DFT results

Compound  Space group  System  Functional  Remark  Result  measured
InAl2B2N5  Imm2  uniaxial [001] strain of +3%  r²SCAN  -  wavenumber of the lowest-lying optical phonon at the Brillouin zone centre (negative if imaginary) 129.4 1/cm  -
CaCo2SiSb  I4mm  (001)-plane biaxial strain: -1.2%  MACE-MPA-0 (machine-learned potential)  -  wavenumber of the lowest-lying optical phonon at the Brillouin zone centre (negative if imaginary) 134.7 1/cm  -
P  P2/m  +1% uniaxial strain along [010], other dimensions held  HSE06+D3(BJ)  -  wavenumber of the lowest-lying optical phonon at the Brillouin zone centre (negative if imaginary) 150.5 1/cm  -
tantalum diarsenide (TaAs2)  P6_422  -  PBEsol  -  wavenumber of the lowest-lying optical phonon at the Brillouin zone centre (negative if imaginary) 63.69 1/cm  -
Be4SO7  F-43m  -  PET-OMat-S+D3(BJ) (machine-learned potential)  -  wavenumber of the lowest-lying optical phonon at the Brillouin zone centre (negative if imaginary) 185.6 1/cm; directionally averaged lattice thermal conductivity κL at 300 K 39.72 W/m·K; lattice thermal conductivity (κxx + κyy + κzz)/3 at 300 K with one isotope per element 39.87 W/m·K  -
AuPd2Al4  Cmmm  -  PBEsol  -  wavenumber of the lowest-lying optical phonon at the Brillouin zone centre (negative if imaginary) 80.94 1/cm; EPC constant λ 0.425; electron mean free path at 300 K 12.54 nm  -
sphalerite (zinc(II) sulfide)  -  (110)-plane biaxial strain: +0.8%  PET-MAD-S 1.6 (machine-learned potential)  -  wavenumber of the lowest-lying optical phonon at the Brillouin zone centre (negative if imaginary) 270.9 1/cm; directionally averaged lattice thermal conductivity κL at 300 K 39.50 W/m·K; lattice thermal conductivity (κxx + κyy + κzz)/3 at 300 K with one isotope per element 44.20 W/m·K  unstrained ZnS (F-43m): thermal conductivity 27 W/(m K) (m-ZnS grade)
HgSnSe  Cmme  (001)-plane biaxial strain: +1%  r²SCAN+rVV10  -  wavenumber of the lowest-lying optical phonon at the Brillouin zone centre (negative if imaginary) -58.43 1/cm  -
MoNi2P2  P-3m1  -  PBEsol  -  wavenumber of the lowest-lying optical phonon at the Brillouin zone centre (negative if imaginary) 150.1 1/cm  -
Y2CuAg  Amm2  -  HSE06  -  wavenumber of the lowest-lying optical phonon at the Brillouin zone centre (negative if imaginary) 94.43 1/cm  -
AgCuBi2Se4  I-4  at 4 gigapascals  r²SCAN  -  wavenumber of the lowest-lying optical phonon at the Brillouin zone centre (negative if imaginary) -46.89 1/cm  -
Ga2Se2Te  I4_1md  uniaxial [001] strain of -1%  PBEsol  -  wavenumber of the lowest-lying optical phonon at the Brillouin zone centre (negative if imaginary) 39.01 1/cm; directionally averaged lattice thermal conductivity κL at 300 K 1.645 W/m·K; κ_lat ⊥ c at 300 K 1.690 W/m·K; c-axis component of the lattice thermal conductivity tensor at 300 K 1.553 W/m·K; lattice thermal conductivity (κxx + κyy + κzz)/3 at 300 K with one isotope per element 1.661 W/m·K  -
HfWC  P31m  -  PET-OMAD-S (machine-learned potential)  -  wavenumber of the lowest-lying optical phonon at the Brillouin zone centre (negative if imaginary) 99.93 1/cm  -
LiS8  P-1  -  optB88-vdW  doubtful: the cells may differ in a second way, such as a distortion that only some of them made, so their differences needn't come from the stated change  wavenumber of the lowest-lying optical phonon at the Brillouin zone centre (negative if imaginary) 59.67 1/cm  -
Ti3Ru4Cu  Pmmm  -  MACE-MPA-0 (machine-learned potential)  -  wavenumber of the lowest-lying optical phonon at the Brillouin zone centre (negative if imaginary) 101.7 1/cm  -
CaCdOS  P6_3mc  using the CaCdOSe cell parameters  r²SCAN+D4  -  wavenumber of the lowest-lying optical phonon at the Brillouin zone centre (negative if imaginary) 48.26 1/cm; average ε∞ 4.545; n∞ (orientational average) 2.132; refractive index difference ne − no -0.058  -
K2LaRuO6  Fm-3m  -  PBEsol  -  wavenumber of the lowest-lying optical phonon at the Brillouin zone centre (negative if imaginary) 21.16 1/cm  -
B4PAsSb2  Amm2  +1.5% biaxial strain in the (010) plane  PBEsol  -  wavenumber of the lowest-lying optical phonon at the Brillouin zone centre (negative if imaginary) 93.61 1/cm; directionally averaged lattice thermal conductivity κL at 300 K 141.4 W/m·K; lattice thermal conductivity (κxx + κyy + κzz)/3 at 300 K with one isotope per element 165.8 W/m·K  -
AuAgSn4  P2/m  -  HSE06  -  wavenumber of the lowest-lying optical phonon at the Brillouin zone centre (negative if imaginary) 20.60 1/cm  -
NbRh5  Cmmm  (001)-plane biaxial strain: +1.2%  PET-OMAD-S (machine-learned potential)  -  wavenumber of the lowest-lying optical phonon at the Brillouin zone centre (negative if imaginary) 133.8 1/cm  -
HfSnS2Te2  P3m1  -  rVV10  -  wavenumber of the lowest-lying optical phonon at the Brillouin zone centre (negative if imaginary) 19.13 1/cm  -
Ba4Y3LuO10  Cm  (010)-plane biaxial strain: -2%  r²SCAN  -  wavenumber of the lowest-lying optical phonon at the Brillouin zone centre (negative if imaginary) 67.87 1/cm; average ε∞ 3.751; n∞ (orientational average) 1.937  -
PbCdSnS3  P3m1  (0001)-plane biaxial strain: +0.75%  HISS  -  wavenumber of the lowest-lying optical phonon at the Brillouin zone centre (negative if imaginary) -36.65 1/cm  -
Ti3Mo3Ge2Si  P-62m  uniaxial ε_[0001] = +2%, ε⊥ = 0  PBEsol  -  wavenumber of the lowest-lying optical phonon at the Brillouin zone centre (negative if imaginary) 122.2 1/cm  -